| Formula | Symmetry | Case | Method | Remark | Result |
|---|---|---|---|---|---|
| diamond cubic Si | - | pair made of a vacancy and a substitutional C impurity (v_Si–C_Si), spin magnetic moments of 1 and 0 μB in charge states -1 and -2, respectively | r2SCAN | the spin is unsure; one charge would lose its carrier to a band; this method missed its lab check | (1-/2-) double acceptor level above the valence band 0.79 eV; (1-/2-) double acceptor level below the conduction band -0.01 eV |
| Al_i in a-SiCN:H ([H] = 39 at.%) | - | averaged over the lowest-energy site in each cell | PBEsol on r2SCAN geometries | not checked against measurements; the glass is a bond-switching model; charge or spin leaves the guest in some cells | (1+/0) donor level above the valence band 2.30 eV |
| MgAl2O4 spinel | Fd-3m | Mo on Mg's site | r2SCAN with HSE06 band edges | less sure for a partly filled d or f shell; the host's gap may be too narrow | (2+/1+) double donor level above the valence band 4.18 eV; (2+/1+) double donor level below the conduction band 3.00 eV; (1+/0) donor level above the valence band 5.02 eV; (1+/0) donor level below the conduction band 2.16 eV; (0/1-) acceptor level above the valence band 6.21 eV; (0/1-) acceptor level below the conduction band 0.98 eV |
| ferroelectric orthorhombic HfO₂ | - | interstitial As atom (Asᵢ) | DD-RSH-CAM | a lower state may be missing; this method missed its lab check | (1+/1-) transition level above the valence band 4.42 eV; (1+/1-) transition level below the conduction band 2.68 eV |
| C substituting for Se in free-standing monolayer 1T-ZrSe₂ | - | - | r2SCAN+rVV10 + SOC | depends on the cell's size; one charge is never the lowest in HSE06 (negative U); such values missed their lab check | (0/1-) acceptor level above the valence band 0.15 eV; (0/1-) acceptor level below the conduction band 0.54 eV; ε(0/-1) vs. vacuum -5.68 eV |
| an extra Zn atom in amorphous sp²-bonded BN | - | mean over cells' lowest sites | HSE06 on r2SCAN geometries | not checked against measurements; the glass is a bond-switching model | (2+/0) transition level above the valence band 1.04 eV |
| wurtzite GaN | P6₃mc, hexagonal | pair made of a Ga vacancy defect and B on the Ga site (v_Ga–B_Ga), spin magnetic moments of 2 and 3 μB in charge states +1 and 0, respectively | HSE06 | the same atoms are lower as another defect; may be a broken-symmetry spin state; the spin is unsure | (1+/0) donor level above the valence band 0.76 eV; (1+/0) donor level below the conduction band 2.45 eV |
| O_i in a-In-Ga-Zn-O (In:Ga:Zn = 5:1:6) | - | at a site where it rests at charge 0 as a peroxide ion, with O bonded to In at 2.24 Å, In at 2.31 Å, Zn at 2.42 Å, and O bonded to In at 2.20 Å, In at 2.31 Å, In at 2.35 Å | HSE06 | a learned potential made the glass; not checked against measurements, and a related check on crystals missed; one site in one model | (0/2-) transition level above the valence band 1.57 eV |
| an adatom of Y on free-standing monolayer 1T-SnS2 | - | - | dielectric-dependent range-separated hybrid r2SCAN | a shallow level, mostly set by the cell's size; depends on the cell's size; such values missed their lab check | (1+/0) donor level above the valence band 2.70 eV; (1+/0) donor level below the conduction band 0.89 eV; ε(+1/0) vs. vacuum -5.33 eV |
| 2H-WSe₂ | - | Sr on the W site (Sr_W) | G0W0 from r2SCAN + r2SCAN+rVV10 relaxation energies | not converged with the cell's size; not checked against measurements | (0/1-) acceptor level above the valence band 0.27 eV |
| N-doped amorphous In-Zn-O (one N_O, In:Zn = 1:5) | - | at the oxygen site with four zinc nearest neighbours at 1.94, 1.96, 1.96 and 2.03 Å prior to defect formation | HSE06 | a learned potential made the glass; not checked against measurements, and a related check on crystals missed; one site in one model | (1+/1-) transition level above the valence band 1.38 eV |
| cristobalite-like GeSe2 | I-42d | W on Ge's site | G0W0 from r2SCAN + r2SCAN+rVV10 relaxation energies | spin-orbit coupling matters here, and is left out; less sure for a partly filled d or f shell; a charge may not be stable; not converged with the cell's size; not checked against measurements | (2+/1+) double donor level above the valence band 0.31 eV |